Simulation summary

Al<sub>7</sub>ScN<sub>8</sub> (space group Cm), Fe<sub>i</sub> defect, an ordered alloy, with the pure elements as reservoirs by rev-vdW-DF2 with HSE06 band edges (remark: a lower state may be missing; not checked against measurements) -> defect formation energy with E<sub>F</sub> halfway between the VBM and CBM 4.57 eV, stable charge state q at midgap E<sub>F</sub> 2 e
orthorhombic germanium selenide, Cu<sub>i</sub> defect, with the pure elements as reservoirs by r2SCAN+rVV10 with HSE06 band edges (remark: a lower state may be missing; not checked against measurements) -> defect formation energy with E<sub>F</sub> halfway between the VBM and CBM 0.84 eV, stable charge state q at midgap E<sub>F</sub> 1 e
zincblende gallium antimonide, Cl<sub>i</sub> defect, with the pure elements as reservoirs by rev-vdW-DF2 with HSE06 band edges (remark: an unsure finite-size correction; a lower state may be missing; not converged with the cell's size; not checked against measurements) -> defect formation energy with E<sub>F</sub> halfway between the VBM and CBM 0.73 eV, stable charge state q at midgap E<sub>F</sub> 1 e
2H-tungsten disulfide (space group P6<sub>3</sub>/mmc), K<sub>i</sub> defect, with the pure elements as reservoirs by rev-vdW-DF2 with HSE06 band edges (remark: a lower state may be missing; not converged with the cell's size; not checked against measurements) -> defect formation energy with E<sub>F</sub> halfway between the VBM and CBM 1.25 eV, stable charge state q at midgap E<sub>F</sub> 1 e
alpha-quartz GeO2 (space group P3121), C on Ge's site, with the pure elements as reservoirs by HSE06 (remark: not checked against measurements) -> defect formation energy with E<sub>F</sub> halfway between the VBM and CBM 2.83 eV, stable charge state q at midgap E<sub>F</sub> 0.00 e, charge-state 0 formation energy (E<sub>F</sub> at the VB maximum) 2.83 eV
tetragonal BaTiO3 (space group P4mm), In on Ti's site, with the pure elements as reservoirs by HSE06 (remark: the perfect host is probably unstable at 0 K; a hybrid suits this metal reservoir poorly; not checked against measurements) -> defect formation energy with E<sub>F</sub> halfway between the VBM and CBM 5.67 eV, stable charge state q at midgap E<sub>F</sub> -1 e, charge-state -1 formation energy (E<sub>F</sub> at the VB maximum) 7.35 eV
ZrO<sub>2</sub> (zirconium dioxide) (space group Pca2<sub>1</sub>), C<sub>Zr</sub> defect, with the pure elements as reservoirs by HSE06 (remark: a hybrid suits this metal reservoir poorly; not checked against measurements) -> defect formation energy with E<sub>F</sub> halfway between the VBM and CBM 8.70 eV, stable charge state q at midgap E<sub>F</sub> 0.00 e, charge-state +4 formation energy (E<sub>F</sub> at the VB maximum) 5.06 eV, charge-state +2 formation energy (E<sub>F</sub> at the VB maximum) 6.70 eV, charge-state 0 formation energy (E<sub>F</sub> at the VB maximum) 8.70 eV, charge-state -2 formation energy (E<sub>F</sub> at the VB maximum) 17.27 eV
anatase TiO2 (space group I41/amd), Ge on Ti's site, with the pure elements as reservoirs by HSE06 (remark: a hybrid suits this metal reservoir poorly; not checked against measurements) -> defect formation energy with E<sub>F</sub> halfway between the VBM and CBM 4.91 eV, stable charge state q at midgap E<sub>F</sub> 0.00 e, charge-state +2 formation energy (E<sub>F</sub> at the VB maximum) 3.35 eV, charge-state 0 formation energy (E<sub>F</sub> at the VB maximum) 4.91 eV